Calculated properties

crystal	space group	case	method	remark	result	measured
WMoS4	Pmmn	-	DFT (r2SCAN)	doubtful: it includes the strain energy of another functional's geometry	E_f -0.94 eV atom⁻¹	-
Ni4GeSi	Pmn21	(100) surface, 3.7 Å film	DFT-LDA	doubtful: it includes the strain energy of another functional's geometry	surface energy per unit area 2.32 J/m^2	-
V2MoRu	Fm-3m	neutral Mo-on-Ru antisite, 32-atom cell	DFT-LDA	-	near-Fermi-level density of states (DOS, window half-width ≈ 0.4 eV) 0.624 states/eV per atom	-
ThCr2Si2-type BaRu2As2	I4/mmm	Si(As) defect, 1 out of 10	DFT (PBE)	-	unit-cell parameter a 4.208 angstrom; cell length c 12.18 angstrom; mean distance between the dopant and its 4 nearest neighbours 2.352 angstrom; relative change in volume per atom -0.586 %	-
WMoTe4	P-6m2	In(Mo) defect, 1 out of 4	PET-OMat-S (machine-learned potential)	doubtful: it includes the strain energy of another functional's geometry	substitutional energy 2.54 eV	-
Ge5Si	Imm2	-	PBE0@PBE	-	calculated smallest direct gap 1.299 eV	-
hexagonal close-packed zinc	-	-	DFT (PBE)	doubtful	cell length c 5.041 angstrom	a = 2.664, c = 4.944 Å (hcp)
Hf2TiC3	P2/m	-	SevenNet-l3i5 (machine-learned potential)	-	GH 177.9 GPa; aggregate Young's modulus Y (VRH) 426.4 GPa	-